DFT results

At the r2SCAN level, Sr3Ir4Ga4 [I-43m, cubic] shows a formation energy of -0.63 eV per atom.

At the r2SCAN level, BaCaSn2O6 [Pmc21] shows a hole mass (along b) of 2.5 m_e, a hole mass (along c) of 2.7 m_e and a hole mass (along a) of 3.0 m_e.